Crystal  Space group  Functional  ρλ along the worst axis [×10⁻¹⁶ Ω m²]
AuAlSn  P4/nmm, #129  r²SCAN  14.5